Simulation summary

Cs2PbGeSb2 [Cm] by HSE06 -> mixing enthalpy with respect to P63mc CsGeSb and P63mc CsPbSb 15.70 meV per atom